Calculated properties

| Crystal | Symmetry | Case | Theory | Remark | Result |
|---|---|---|---|---|---|
| reaction Al(CH3)2Cl* → Al(CH3)Cl* + CH3* on Al-terminated RuAl(100) precovered with 2.5 acac per nm² | - | 1.61 nm² cell, acac: acetylacetonate | rev-vdW-DF2 | the saddle has no imaginary mode on a rigid slab | Al-C bond length in the transition state (breaking bond) 2.59 Å; total net Bader charge of the adsorbed species in the TS geometry -0.47 e; change in forward activation energy on including zero-point energy 0.01 eV |
| reactant complex of the gas-phase abstraction Rh(EtCp)(chd) + OH → Rh(cyclo[CH2CHCHCHCHCH])(EtCp) + H2O | - | doublet; chd: 1,3-cyclohexadiene | ωB97M-V//ωB97X-D3(BJ) | not checked against measurements | ΔH(298 K) relative to separated reactants -133.9 kJ mol⁻¹ |
| rock-salt AlN with 18.8% of the cations replaced by Be and 6.25% of the N atoms removed for charge neutrality | - | σ = 0, single SQS configuration, Al39Be9N45 | DFT (LDA) | the same calculation in r2SCAN+rVV10 missed its lab check | E − E_wz 208.0 meV per formula unit |
| trigonal yttrium oxide fluoride | - | cobalt atom occupying an yttrium lattice site | DFT (r2SCAN) | - | Bader charge on Co for defect charge state q = +1 1.75 e; Bader charge on Co for defect charge state q = 0 1.62 e; Bader charge on Co for defect charge state q = -1 1.35 e; Bader charge on Co for defect charge state q = -2 0.76 e; Bader charge on Co for defect charge state q = -3 0.31 e |
| gaseous RhS | - | name: rhodium monosulfide | binary-encounter-Bethe (BEB) theory on Hartree-Fock orbitals with an ωB97M-V threshold | not checked against measurements | total ionisation cross section σ_ion for 10 eV electrons 0.467 Å²; total ionisation cross section σ_ion for 12 eV electrons 1.55 Å²; total ionisation cross section σ_ion for 15 eV electrons 3.23 Å²; total ionisation cross section σ_ion for 20 eV electrons 5.53 Å²; total ionisation cross section σ_ion for 30 eV electrons 8.22 Å²; total ionisation cross section σ_ion for 50 eV electrons 10.1 Å² |
| layered hexagonal (held flat) GaN with Ca on 25% of the cation sites and Sn on 25% of the cation sites | - | stress-free, one quasi-random Ga24Ca12Sn12N48 cell | r²SCAN+rVV10 | - | mean net Bader charge of Ga 1.63 e; mean net Bader charge of Ca 1.45 e; mean net Bader charge of Sn 2.04 e; mean net Bader charge of N -1.69 e |
| amorphous SiO2 on amorphous InGaZnO4 (model 2) | - | O atom (bonded to 1 Si at 1.60 Å and 1 In at 2.08 Å with an angle of 135°; 2.4 Å from the defect's centre; 0.7 Å into the amorphous SiO2 from the interface) at interstitial H (charge +1; 0.6 Å into the amorphous InGaZnO4 from the interface) in a stack | PBEsol ΔSCF on HSE06 geometries | atoms' shifts narrowly missed their lab check; one small model of the interface; atoms move off their sites; includes this model's interface dipole | O 1s BE shift (reference: mean peak position inside the amorphous InGaZnO4, defect absent) 1.14 eV; initial-state contribution to the O 1s core-level shift relative to the mean line position inside defect-free amorphous InGaZnO4 0.29 eV; screening contribution to the O 1s binding-energy shift with respect to the average inside the a-InGaZnO4 without the defect 0.85 eV |
| O vacancy near the o-Hf0.5Zr0.5O2(100)/a-Al2O3 interface | - | at a depth of 2.3 Å in amorphous Al2O3 from interface 1, 3-fold coordinated by Al | DFT (r2SCAN) | one site in one model; shallow levels aren't counted; a lower structure may be missing | q_stable at E_F = E_VBM of orthorhombic Hf0.5Zr0.5O2 2 e; thermodynamically stable charge state at E_F = E_CBM of orthorhombic Hf0.5Zr0.5O2 0.00 e |
| amorphous In-Ga-Zn oxide (In:Ga:Zn = 3:2:1) | - | H atom (neighbours In at 1.89 Å (which has 4 O), In at 2.06 Å (5 O), In at 2.20 Å (5 O); nearest O at 2.48 and 2.66 Å) at an O vacancy holding one H (charge 0; as H on metal; the missing O was bonded to 4 In; nearest metals In at 2.1 Å, In at 2.1 Å, In at 2.1 Å, In at 2.6 Å and In at 2.9 Å) | DFT (r2SCAN) | a learned potential made the glass; it may ionize in a larger cell; this form is never the stable one in HSE06 | l = 0 component of the spin population in the atom's PAW augmentation sphere 0.006 electrons |
| SiHCl3 on Si-terminated C54 TiSi2(111) with preadsorbed CH3CH(CH3)O (4.4 nm⁻²) | - | slab area 1.36 × 10⁻¹⁴ cm² per cell | optB88-vdW//rev-vdW-DF2 | the same calculation in rev-vdW-DF2 missed its lab check on clean surfaces; the surface itself rearranges; the layer rearranges into a lower form than its reference; a pose with a barely broken bond is lower; an adsorbed state may be short-lived; the search may have missed a lower arrangement of the layer | change in adsorbate binding energy from the clean surface (positive = weakened, negative = strengthened) 0.05 eV |
| t-phase Hf0.25Zr0.75O2 (P42/nmc) with 12.5% La (cation-site basis) and 3.12% compensating O vacancies (O-site basis) | - | σ = 0, single SQS configuration, Zr21Hf7La4O62 | r²SCAN+rVV10 | not checked against measurements; the tetragonal cell is distorted, and is tetragonal only on average | ⟨ε_∞⟩ 4.92 |
| ZrN | Fm-3m | Sb migration by the vacancy mechanism, on Zr's site, paired with a vacancy of Zr, rich limits set by the pure elements or spontaneous vacancies, ignoring other compounds | PBEsol on r²SCAN geometries | the same calculation in r2SCAN missed its lab check; diffusion in real samples may be far faster | activation energy of diffusion with equilibrium vacancies, Zr-rich 6.96 eV; activation energy of diffusion with equilibrium vacancies, N-rich 3.99 eV |
| clean (001)-oriented monoclinic HfO2 surface | - | surface O atom (bonded to 2 Hf, and to Ta of the adsorbate; 0.2 Å above the adsorbate-free surface's top heavy atom; one of 2 alike) beside reacted TaCl5 (split into Cl4Ta (on Hf and O) and Cl (on Hf)), adsorption density 0.95 nm⁻² | r²SCAN ΔSCF on r²SCAN+rVV10 geometries | its lab check passed, but had no case like this; the surface is metastable, as it has a lower form; other products may be lower | O 1s binding energy (referenced to the vacuum level of the adsorbate-free surface, calibrated to one measured line) 536.01 eV; XPS chemical shift of O 1s from the substrate component -0.04 eV; initial-state component of the O 1s binding energy shift with respect to the substrate line 0.06 eV; final-state contribution to the O 1s core-level shift relative to the substrate peak -0.10 eV |
| a-InGaZnO (In:Ga:Zn = 2:1:3) | - | In atom (neighbours O at 2.09, 2.12, 2.18, 2.19 and 2.31 Å; H at 2.06 Å; nearest metal Zn at 3.12 Å; 2.06 Å from the defect) at an O vacancy holding one H (charge 0; as H on metal; the missing O was bonded to 1 In and 2 Zn; nearest metals Zn at 1.9 Å, In at 2.2 Å, Zn at 2.2 Å, In at 2.8 Å and Zn at 3.1 Å) | LAK on r²SCAN geometries | a learned potential made the glass; it may ionize in a larger cell; this form is never the stable one in HSE06 | l = 0 component of the spin population in the atom's PAW augmentation sphere 0.003 electrons; α minus β p-electron population in the atom's PAW sphere 0.005 electrons; d-projected spin population within the atomic PAW sphere 0.003 electrons |
| one Zr atom on a free-standing 1H-MoSe2 sheet with a MoSe3 vacancy complex cut from the top side, three Se neighbours of the missing Mo being absent | - | - | RPBE on r²SCAN+rVV10 geometries | the same calculation in r2SCAN+rVV10 missed its lab check | binding strength at the deepest site, measured from the isolated atom (positive if bound) 7.42 eV; ΔE_TS for atom permeation, referenced to the gas-phase atom -6.05 eV; energy at the most stable site relative to an adatom on the pristine sheet -5.54 eV; energy change from an adatom on the pristine sheet to the transition state for crossing the sheet -4.16 eV |
| bare Ru(0001) | - | band of the C-C stretch of CH bonded to two C and Co (mixed with the bend of CH bonded to two C and Co; the higher in wavenumber of 2 such; 2 modes per cell) at the reacting site after the step CoCp(CO)2 → Co(C5H5)(CO)* + CO*, 1.0 nm² cell | DFT-PBEsol | the product may have lower forms | d_avg of the bonds involved in the stretching mode 1.430 Å |
| chlorine-terminated rutile TiO2 (110) facet with 2.6 bridging and 2.6 singly coordinated Cl per nm² | - | etch step *TiCl + HF(g) → *TiCl-F + H (on 1 O) (HF splitting its H-F bond), periodic surface cell, 1.15 nm² in area | RPBE//r²SCAN+rVV10 | not checked against measurements; a barrierless path may exist; a higher saddle may lie on the way; includes the strain of a crowded layer; other bonds change too; sensitive to the slab's thickness; the product isn't quite the equation's; the saddle covers only a later part of the step; the saddle covers only part of the step; the saddle may be that of another motion | E_b,rev 0.47 eV |
| clean (100)-oriented tungsten surface | - | one impact of a neutral 25 eV He atom, normal incidence, impact parameters 1.81 Å and 1.89 Å to two topmost W atoms, T = 0 K | DFT (r2SCAN) | not checked against measurements; one trajectory, not a mean | permanent energy change of the relaxed substrate and any sputtered or scattered species at rest, referenced to the unbombarded substrate and free projectile 1.59 eV |
| surface reaction Si3H8(a) → SiH3SiHSiH3(a) + H(a) on the Si termination of TiSi(210) (unit cell axes b < c < a) | - | - | harmonic transition-state theory on RPBE//rev-vdW-DF2 | an adsorbate has partly split; it probably has a faster way to split | log10 of the reverse reaction rate per site in s⁻¹ at unit coverages and 300 °C 6.0 |
| unsupported (111) nanosheet comprising 6 cationic layers of orthorhombic Pca21-ZrO2 | - | polar axis c, 1 OH⁻ on the positive face and 1 H⁺ on the negative face, with 2 La for Zr and 1 O vacancy per 46 Å² cell, dopants in the outermost cation layer at the positive face | r²SCAN+rVV10 | not checked against measurements | layer-resolved mean bond-vector change on doping, cation layer 1 from the positive polar surface 0.53 Å; layer-resolved mean bond-vector change on doping, cation layer 2 from the positive polar surface 0.13 Å; layer-resolved mean bond-vector change on doping, cation layer 3 from the positive polar surface 0.03 Å; layer-resolved mean bond-vector change on doping, cation layer 4 from the positive polar surface 0.01 Å; layer-resolved mean bond-vector change on doping, cation layer 5 from the positive polar surface 0.00 Å; layer-resolved mean bond-vector change on doping, cation layer 6 from the positive polar surface 0.00 Å |
| amorphous In-Ga-Zn oxide (In:Ga:Zn = 2:1:1) | - | O atom (bonded to 3 In and 1 Ga; 2.51 Å from the defect) at an O vacancy (charge +2; the missing O was bonded to 1 In, 2 Ga and 1 Zn; nearest metals In at 1.9 Å, Ga at 2.2 Å, Zn at 2.2 Å, Ga at 2.3 Å and Zn at 2.9 Å) | DFT (r2SCAN) | such values missed their lab check; a learned potential made the glass | ¹⁷O QCC (C_Q) 4.55 MHz; η (EFG) 0.36 |
| Hf0.5Zr0.5O2:Ba (Pca2₁, 6.25% cation-site substitution, 3.12% of O sites vacant for charge balance) | - | (111) film, -2% biaxial strain, one Hf15Zr15Ba2O62 SQS, lowest-barrier unconstrained switching path found, 32 f.u. | DFT (LDA) | not checked against measurements; the path passes a structure below both polar states | barrier height for polarization switching 15.6 meV per formula unit |
| a-InGaZnO (In:Ga:Zn = 1:2:1) | - | Ga atom (neighbours O at 1.81, 1.87, 1.87 and 1.93 Å; nearest metal Zn at 2.99 Å), pristine, quenched model 7 | LAK ΔSCF on r²SCAN geometries | not checked against measurements; a learned potential made the glass | ΔE_B(Ga 2p) with respect to the pristine-film Ga average 0.22 eV |
| Hf0.5Zr0.5O2:Li (Pca2₁, 6.25% cation-site substitution, 4.69% of O sites vacant for charge balance) | - | σ = 0, single SQS configuration, Hf15Zr15Li2O61 | r²SCAN+rVV10 | the polar phase is strongly distorted | mean net Bader charge of Li 0.91 e; mean net Bader charge of Hf 2.72 e; mean net Bader charge of Zr 2.69 e; mean net Bader charge of O -1.36 e |
| interstitial O near the interface of SiO2 on 4H-SiC(11-20) | - | 7.4 Å into the 4H-SiC from interface 2, bonded to 1 C + 1 Si at charge 0, bonded to 4 Si at charge -2 | hybrid DFT (HSE06) | one site in one model; this method missed its lab check | one third of the trace of the 29Si hyperfine tensor A, atom with the most spin, charge state -1 -71.5 MHz |
| amorphous Ga-Zn oxide (Ga:Zn = 2:1) | - | Ga atom (bonded to 4 O at 1.85 to 1.91 Å), defect-free, quenched sample 8 | LAK on r²SCAN geometries | such values missed their lab check; a learned potential made the glass | C_Q (e²qQ/h) of ⁷¹Ga 23.2 MHz |
| transfer of one chlorine atom from SiHCl3* to the surface, leaving SiHCl2*, on Co/Si-terminated CoSi(100) with Si preadsorbed at an areal density of 13.7 nm⁻² | - | slab area 1.17 × 10⁻¹⁴ cm² per cell | rev-vdW-DF2 | this method missed its lab check on clean surfaces' barriers; the saddle is mainly another motion than the bond's breaking | reaction barrier measured from the adsorbed reactant 0.59 eV; reverse activation energy relative to the separately adsorbed products 1.66 eV; TS energy vs. gas-phase reactant 0.14 eV |
| gaseous RuCpH(CO)2 | - | name: dicarbonyl(cyclopentadienyl)hydridoruthenium | G0W0@ωB97X-D3(BJ)//ωB97X-D3(BJ) | not checked against measurements | IE of occupied level 1, numbered from the top with degenerate levels merged 8.4 eV; IE of occupied level 2, numbered from the top with degenerate levels merged 8.8 eV; IE of occupied level 3, numbered from the top with degenerate levels merged 9.4 eV; IE of occupied level 4, numbered from the top with degenerate levels merged 10.1 eV; IE of occupied level 5, numbered from the top with degenerate levels merged 10.2 eV; IE of occupied level 6, numbered from the top with degenerate levels merged 11.4 eV |
| GeSe glass | - | reaction Ge-Ge + CH3OH → Ge-OCH3 + H-Ge of one molecule with one Ge-Ge bond, at one 2.6 Å bond picked as typical, with the attacked Ge bonded to 3 Se and 1 Ge, and the leaving Ge to 2 Se and 1 Ge at angles of 94° and 103° to the bond, at the transition state | r²SCAN+rVV10 | a learned potential made the glass; the attacked bond doesn't fully break | magnitude of the imaginary frequency with all other glass atoms fixed 1236 cm^-1; r(Ge_attacked···Ge_leaving) 2.50 Å; d(Ge–O) between the attacked atom and the O from the molecule 2.03 Å; interatomic distance between the reacting molecule's O and the migrating H 1.50 Å; internuclear distance r from the migrating H to the leaving-group Ge 1.70 Å |
| cubic diamond (carbon) | - | yttrium substitutional, net spin moment: 1 μB for charge +2, 0 μB for charge +1 | DFT (r2SCAN) | may be a broken-symmetry spin state; the spin is unsure; one charge would lose its carrier to a band; such values missed their lab check | reorganisation energy λ for q = +2, starting at the q = +1 equilibrium geometry 0.20 eV; dimensionless Huang–Rhys coupling constant S for the defect relaxing in charge state +2 from its charge +1 geometry 9.5; effective vibrational energy ħΩ of the charge +2 state along the +2/+1 configuration coordinate 21 meV; reorganisation energy λ for q = +1, starting at the q = +2 equilibrium geometry 0.22 eV; dimensionless Huang–Rhys coupling constant S for the defect relaxing in charge state +1 from its charge +2 geometry 9.3; effective vibrational energy ħΩ of the charge +1 state along the +2/+1 configuration coordinate 24 meV |
| rhombohedral barium titanium oxide | - | interstitial phosphorus atom | hybrid DFT (HSE06) | a lower state may be missing; the host's gap is unsure; this method missed its lab check | (2+/3+) CTL above the VBM 3.60 eV; (2+/3+) CTL below the CBM 0.56 eV; (-/2+) CTL above the VBM 3.74 eV; (-/2+) CTL below the CBM 0.42 eV |
| Ga vacancy decorated with H near the interface of a Si3N4 overlayer on the polar faces of Al0.25Ga0.75N | - | Al0.25Ga0.75N side of interface 1 with Si3N4 (Al0.25Ga0.75N(0001), metal polarity), distance 3.2 Å | TASK | one site in one model; shallow levels aren't counted; a broken-symmetry spin state | stable charge state at the VBM of Al0.25Ga0.75N 1 e; q(E_F = E_CBM), Al0.25Ga0.75N -2 e |